Computed values

* B out-diffusion at the N-terminated ε-TaN(101̄1) surface, initial state: most stable subsurface site down to 2.15 Å, final state: most stable surface site, 1.2 B atoms nm⁻²: RPBE on rescaled rev-vdW-DF2 geometries (remark: not checked against measurements; metastable, as a structure with a displaced host atom lies over 1 eV lower; a lower route may have been missed; the saddle leads to a state with a displaced host atom; not the effective barrier, as the route passes a lower minimum that would trap the atom) saddle-point energy relative to the initial site, ZPE not included 0.65 eV
* lone In ad-atom on W(100): transition-state theory on RPBE with r2SCAN+rVV10's prefactor (remark: the same calculation in r2SCAN+rVV10 missed its lab check on barriers) hopping rate per path in the easiest direction at 25 °C 220 s⁻¹, hopping rate per path in the easiest direction at 100 °C 25000 s⁻¹, hopping rate per path in the easiest direction at 250 °C 5.5e+06 s⁻¹, hopping rate per path in the easiest direction at 400 °C 1.1e+08 s⁻¹
* bare (11̄02) surface of α-Al₂O₃, S atom (in C2H5S; bonded to C, and to Al of the surface; accepting an H bond from O) of reacted EtSH (split into C2H5S (on Al) and H (on O)), surface concentration Γ = 0.82 nm⁻²: r2SCAN+rVV10 (remark: other products may be lower) r(S-C) 1.83 Å, S(adsorbate)-Al(surface) bond distance 2.31 Å, H-to-acceptor distance in the hydrogen bond received from oxygen 2.04 Å, vertical distance above the highest heavy atom of the adsorbate-free surface 2.0 Å
* wurtzite AlN (space group P63mc), Si on Al's site next to interstitial N, charge +1, spin 1/2, about Cs symmetry, nucleus: Al with 5 N at 1.90 to 2.17 Å, 2.17 Å from the atom with the most spin: PBEsol on HSE06 geometries (remark: the isotropic part lacks core polarization) isotropic ²⁷Al HFCC -6.17 MHz, ²⁷Al anisotropic hyperfine constant b (A∥ = a + 2b) 0.45 MHz
* HfO₂ (monoclinic, P21/c) with an overall Y cation-site occupancy of 6.25%, a compensating O-site vacancy fraction of 1.56% and dopants filling in sequence consecutive cation planes parallel to the polar phase's ac plane, no applied stress or strain, modeled with a Hf₃₀Y₂O₆₃ cell: HSE06 (remark: not checked against measurements) theoretical energy band gap (counting any defect levels) 5.27 eV
* wurtzite ZnO with Al on 12.5% of the cation sites and compensating vacancies on 6.25% of the cation sites, stress-free, one quasi-random Zn39Al6O48 cell, lowest unconstrained path found for polarization reversal in 48 formula units: HSE06 on r2SCAN+rVV10 geometries theoretical energy band gap (at the transition state) 2.87 eV
* the product complex of the gas-phase ligand exchange WOF4 + Al(N(CH3)2)3 → WO(N(CH3)2)F3 + Al(N(CH3)2)2F, singlet: ωB97X-D3(BJ) scissile W–F bond distance 4.14 Å, Mayer bond order of the reaction's scissile W–F bond 0.00, scissile Al–N bond distance 1.95 Å, Mayer bond order of the reaction's scissile Al–N bond 0.61, r(W–N) for the bond made in the reaction 2.14 Å, W-N Mayer bond order (bond formed by the reaction) 0.70
* surface reaction HCOOH(ads) → HCOO(ads) + H(ads) on Mo(110) precovered with 2.3 ethylcyclopentadienyl groups per nm², surface cell area 1.75 nm²: rev-vdW-DF2 (remark: this method missed its lab check on clean surfaces' barriers) transition-state energy relative to the adsorbed reactant 0.39 eV, reverse Ea relative to isolated adsorbed products 1.68 eV
* (001) SnF₄ surface, reaction Sn* + 4 F* + 4 SiH4(g) → Sn vacancy + SnH4(g) + 4 SiH3F(g) at a top Sn atom (originally bonded to 6 F), 1.65 nm² surface cell: HSE06-D3(BJ)//r2SCAN+rVV10 (remark: r2SCAN+rVV10 missed its lab check on which materials etch) overall reaction energy per atom removed 0.85 eV
* the aqueous oxidation of the Si-H bond of SiH(GeH3)2-H (a cluster model of SiGe) by H2O2 with HF, 3 further explicit waters, etchant at 1 mol/L, its parts already together, an alternative to the lowest path found, one-step oxidation: ωB97M-V/C-PCM//B3LYP-D4 (remark: this method missed its lab check) Δ‡G at 25 °C (greatest increase from the reactants or any preceding local minimum) 164.6 kJ/mol
* near-interface C_Si defect in SiO₂/4H-SiC(11̄00), 1.3 Å into the amorphous SiO2 from interface 1, at a site bonded to 4 O, Fermi level at the VBM of 4H-SiC, against graphite and Si: HISS (remark: one site in one model; not checked against measurements) formation energy of the defect with charge q = +1 7.31 eV, formation energy of the defect with charge q = 0 7.17 eV
* otherwise uncovered GaP(110), reaction PH3(g) + Cl* → PH2* + HCl(g) (exchange with a surface group; the molecule's H atom bonds to the surface group's Cl atom, and the rest of the molecule stays on the surface) at a surface Ga atom, an adjacent P capped with H, A_cell = 1.25 nm²: r2SCAN+rVV10 outward dipole of the supercell after the reaction and removal of any gaseous by-product, minus that of the pre-reaction surface 0.15 e Å
* amorphous In-Ga-Zn-O (In:Ga:Zn = 2:3:1), O atom (bonded to 1 In, 2 Ga and 1 Zn; 3.92 Å from the defect) at an O vacancy with one H 6.0 Å away (charge -1; as H on metal; the missing O was bonded to 1 In and 2 Ga; the metals nearest to the vacant site are In at 2.0 Å, Zn at 2.3 Å, Ga at 2.5 Å, Ga at 3.0 Å and In at 3.1 Å): LAK on r2SCAN geometries (remark: such values missed their lab check; a learned potential made the glass; it may ionize in a larger cell; metals trap two of the electrons, and in HSE06 such forms are almost never as stable as charge +1) C_Q(¹⁷O) -2.92 MHz
* amorphous In-Zn oxide (In:Zn = 1:2), In atom (bonded to 6 O; to 5 O without the defect; 2.52 Å from the defect) at interstitial H (charge -1; as a hydroxyl; nearest metals Zn at 2.2 Å, In at 2.5 Å, Zn at 2.5 Å, Zn at 2.6 Å and Zn at 2.7 Å): HSE06 on r2SCAN geometries (remark: such values missed their lab check, which had only other elements; a learned potential made the glass; it may ionize in a larger cell; metals trap two of the electrons, and in HSE06 such forms are almost never as stable as charge +1; includes a lasting rearrangement of the glass) quadrupole coupling constant C_Q of ¹¹⁵In -160 MHz
* rutile germanium oxide (space group P4₂/mnm), Co(Ge), total magnetic moment 2 μB for q = -1 and 3 μB for q = -2, metastable configuration at q = -1: r2SCAN (remark: a lower electronic state was found) mass-weighted displacement ΔQ between charge states -1 and -2 1.15 amu^½ Å, largest atomic displacement between the -1 and -2 charge states 0.11 Å
* amorphous In-Ga-Zn oxide (In:Ga:Zn = 3:2:1), O atom (neighbours In at 2.07 Å (which has 5 O), In at 2.16 Å (5 O), In at 2.17 Å (5 O), In at 2.30 Å (5 O)), defect-free, quenched sample 6: LAK ΔSCF on r2SCAN geometries (remark: not checked against measurements; a learned potential made the glass) oxygen 1s core-level binding energy minus its mean value in the film without defects 0.09 eV
* reactant complex of the gas-phase ligand exchange PtH2(CH3)Cp + BH3 → PtH3Cp + BH2CH3, S = 0: ωB97X-D3(BJ) entropy change from the isolated reactants at 298 K and 1 bar -140.3 J/(mol K), length of the additional Pt-B bond between the two reactants 2.58 Å, Mayer bond order (MBO) of the additional Pt–B bond linking the reactants 0.23, length of the additional H-B bond between the two reactants 1.50 Å, Mayer bond order (MBO) of the additional H–B bond linking the reactants 0.28, sum of Hirshfeld charges on the atoms of the first reactant 0.34 e
* germanium, As(Ge)–V(Ge) center, at the measured lattice, charge 0, spin 1/2, about Cs symmetry, nucleus: Ge with 4 Ge at 2.44 to 2.49 Å, 5.85 Å from the atom with the most spin, mean of 2 alike: HSE06 (remark: probably depends on the cell's size; sensitive to the k-mesh; rough, as it's sensitive to the k-mesh; the isotropic part lacks core polarization) a_iso(⁷³Ge) -9.54 MHz, ⁷³Ge dipolar hyperfine constant T (A∥ = a_iso + 2T) -2.23 MHz
* (110)-oriented silicon in which every top surface atom carries one F atom, etch step (*Si)(*SiF)2SiF + F2(g) → (*Si)(*SiF)SiF2 + *SiF2 (F2 breaking the Si-Si chain bond), 1.25 nm² surface cell: r2SCAN+rVV10 (remark: not checked against measurements; the molecule's second half may instead land elsewhere or escape) ΔE (separated reactants → product) -7.06 eV
* otherwise H-passivated 3C-SiC(001)-2×1, reaction H(g) + NH2* → NH* + H2(g) (abstraction by a radical) at a surface Si atom, H adsorbed on a neighbouring Si atom, 1.52 nm² slab cell: r2SCAN+rVV10 d(H–H) at the TS (bond formed) 0.91 Å, TS bond length of the N–H bond that is cleaved 1.29 Å, lower bound on the TS imaginary frequency 1336 cm^-1
* gallium(III) nitride, Fe(Ga)–P(N) center, charge 0, spin 5/2, about C3v symmetry, nucleus: Ga with 4 N at 1.96 to 1.97 Å, 5.54 Å from the atom with the most spin: HSE06 ⁶⁹Ga quadrupolar coupling constant CQ 5.34 MHz, EFG asymmetry parameter η 0.00, spin density integrated over the atom's Voronoi cell 0.003 electrons, site-projected net spin of s character (PAW sphere) -0.001 electrons, p-projected spin magnetization within the atom's PAW sphere -0.001 electrons
* amorphous oxide of In and Zn in the atomic ratio 2:1, O atom (bonded to 3 In; 2.58 Å from the defect) at interstitial H (charge -1; as H on metal; nearest metals Zn at 1.6 Å, Zn at 1.8 Å, Zn at 2.9 Å, In at 2.9 Å and In at 3.1 Å): r2SCAN (remark: such values missed their lab check; a learned potential made the glass; usually not the lowest form at this charge) C_Q(¹⁷O) 6.33 MHz, EFG asymmetry parameter η 0.35
* beta-PbF₂ (111), ligand transfer F* + SiHCl(CH3)2 → Cl* + SiHF(CH3)2, which hands Cl to a top Pb atom (originally bonded to 7 F), 1.35 nm² surface cell: r2SCAN+rVV10 zero-point energy correction to the activation barrier, relative to the adsorbed state -0.01 eV, ΔZPE‡ (separated reactants → TS) 0.03 eV, ΔZPE of adsorption before reaction 0.03 eV
* Ag replacing Ti at the (113) twin boundary of C54-type TiSi₂, solute coverage 1.4 nm⁻², axes a < b < c: PBEsol + Landauer transport (remark: the same calculation in r2SCAN missed its lab check on pure metals' clean boundaries; may not be converged) solute-induced increase in specific grain boundary resistance 0.35 fΩ m², area-specific resistance 2.01 fΩ m², average reflection probability R 54.6 %, area-normalized Landauer conductance 0.2724 ×10¹⁵ S/m²
* diamond(111), with one H on each top C atom, after adsorbing 1.1 HF per nm², removal of one surface atom as CF(g), 0.88 nm² surface cell: r2SCAN+rVV10 (remark: not checked against measurements; a rebuilt layer, which a real surface needn't reach; an upper bound; this coverage is unstable against its neighbours, or a lower structure was missed) lowest-energy removal cost among the sites examined, any ligands taken off the surface 8.66 eV
* β-Si3N4 (space group P63/m), Hf on Si's site next to Si on N's site, charge 0, spin 1/2, on the N site with 3 Si at a mean 1.74 Å, about C1 symmetry: r2SCAN on HSE06 geometries total spin population on the Hf atoms 0.20 electrons, total spin population on the N atoms 0.25 electrons, total spin population on the Si atoms 0.56 electrons
* amorphous In-Ga-Zn-O (In:Ga:Zn = 1:4:1), O atom (of a hydroxyl; neighbours Ga at 1.93 Å (which has 4 O), Ga at 1.98 Å (5 O); H at 1.003 Å; 1.0 Å from the defect) at interstitial H (charge +1; as a hydroxyl; nearest metals Ga at 2.3 Å, Ga at 2.4 Å, Ga at 2.7 Å, Ga at 3.0 Å and Ga at 3.0 Å): r2SCAN with a full core hole (remark: such values missed their lab check; a learned potential made the glass) ΔE_onset (O K-edge XAS, relative to the same atom without the defect) 1.56 eV, O K-edge absorption centroid shift relative to the same atom without the defect 0.86 eV
* N vacancy close to the Al₀.₂₅Ga₀.₇₅N(0001)/Al₂O₃ interface, 3.5 Å into Al₀.₂₅Ga₀.₇₅N from interface 2, N-polarity (0001̄) face of Al₀.₂₅Ga₀.₇₅N touching Al₂O₃, 4 bonds to Ga: HSE06 (remark: one site in one model; a metastable level; not converged with the cell's size; this method missed its lab check; includes rebonding) vertical CTL from q = +3 to q = +2 with respect to the Al₀.₂₅Ga₀.₇₅N VBM 2.24 eV, lattice relaxation energy following the vertical +3 → +2 transition 1.01 eV, vertical CTL from q = +2 to q = +3 with respect to the Al₀.₂₅Ga₀.₇₅N VBM 0.07 eV, lattice relaxation energy following the vertical +2 → +3 transition 1.16 eV, mass-weighted displacement ΔQ between charge states +3 and +2 4.8 amu^½ Å
* WSe2, recoiling W atom, 2H polytype, bonded to 6 Se, 150-atom cell at 0 K, at r2SCAN+rVV10's lattice, kicked along [1 -0.71 -0.29 -0.73], 24° from pointing at a bonded neighbour, on a line that passes 1.0 Å from the Se atom 2.3 Å ahead, one trajectory after a recoil of 27.1 eV: r2SCAN molecular dynamics primary knock-on atom (PKA) kinetic energy Ek at a simulation time of 1062.2 fs 0.57 eV
* reaction H2* → 2 H* on Al-terminated γ-TiAl(110) precovered with 13.9 N per nm², surface cell area 1.37 nm²: rev-vdW-DF2 (remark: the layer has a lower arrangement that the search missed; the surface itself rearranges; counts from the reactant's rearranged layer; the top may be too high, as its layer is in a higher form than the reactant's; may include a further rebuilding of the surface; a lower path may have been missed) TS bond distance of the cleaving H–H bond 0.97 Å, abs(ν_imag) at the TS, rigid slab 676 cm^-1, q_ads(TS), net Bader charge -0.53 e, ZPVE correction to the forward barrier height -0.07 eV
* alpha-quartz silicon dioxide, Al(Si)–Liᵢ center, charge +1, spin 1/2, about C1 symmetry, nucleus: Li with 4 O at 1.93 to 2.00 Å, 1 Al at 2.58 Å and 1 Si at 2.59 Å, part of the defect, 3.8 Å from the atom with the most spin: DD-PBE0 on HSE06 geometries (remark: HSE06, which gave the structure, may spread the hole too far) ⁷Li isotropic hyperfine coupling constant -0.31 MHz, lithium-7 axial hyperfine parameter (A∥ − a_iso)/2 0.53 MHz, CQ(⁷Li) 0.09 MHz, spin density integrated over the atom's Voronoi cell 0.000 electrons
* (Ge, Ti)-codoped t-Hf₀.₅Zr₀.₅O₂ (P42/nmc) with dopants on 6.25% and 6.25% of cation sites, respectively, σ = 0, single SQS configuration, Hf₁₄Zr₁₄Ge₂Ti₂O₆₄: r2SCAN+rVV10 effective coordination number of Ti 5.3, average bond length of Ti 1.964 Å